First-principles data

## rhombohedral IrScSr₃O₆ (space group R3̄c, rhombohedral), at 300 kelvin
r2SCAN results
frequency at 50% cumulative lattice thermal conductivity for 100 nm grains: 88 cm^-1
frequency at 90% cumulative lattice thermal conductivity for 100 nm grains: 267 cm^-1

## monoclinic TaScCa₂O₆ (space group P2₁/m, monoclinic), at 600 kelvin
r2SCAN results
frequency at 50% cumulative lattice thermal conductivity for 100 nm grains: 84 cm^-1
frequency at 90% cumulative lattice thermal conductivity for 100 nm grains: 360 cm^-1

## monoclinic ZnBaB₂O₅ (space group C2, monoclinic), at 300 kelvin
r2SCAN results
frequency at 50% cumulative lattice thermal conductivity for 100 nm grains: 50 cm^-1
frequency at 90% cumulative lattice thermal conductivity for 100 nm grains: 127 cm^-1

## orthorhombic Al₄CaBaO₈ (space group Imm2, orthorhombic), at 300 kelvin
r2SCAN results
frequency at 50% cumulative lattice thermal conductivity for 100 nm grains: 123 cm^-1
frequency at 90% cumulative lattice thermal conductivity for 100 nm grains: 433 cm^-1

## monoclinic PaNa₅S₅ (space group C2/m, monoclinic), at 600 kelvin
r2SCAN results
frequency at 50% cumulative lattice thermal conductivity for 100 nm grains: 53 cm^-1
frequency at 90% cumulative lattice thermal conductivity for 100 nm grains: 166 cm^-1

## Sn3(P2O7)2 (space group P21/c), at 300 K
r2SCAN results
frequency at 50% cumulative lattice thermal conductivity for 100 nm grains: 39 cm^-1
frequency at 90% cumulative lattice thermal conductivity for 100 nm grains: 180 cm^-1

## hexagonal SnNaP (space group P6₃mc, hexagonal), at 300 kelvin
r2SCAN+rVV10 results
frequency at 50% cumulative lattice thermal conductivity for 100 nm grains: 65 cm^-1
frequency at 90% cumulative lattice thermal conductivity for 100 nm grains: 91 cm^-1

## spinel Ga₂MgO₄ (space group Fd3̄m, cubic), at 300 kelvin
r2SCAN results
frequency at 50% cumulative lattice thermal conductivity for 100 nm grains: 105 cm^-1
frequency at 90% cumulative lattice thermal conductivity for 100 nm grains: 287 cm^-1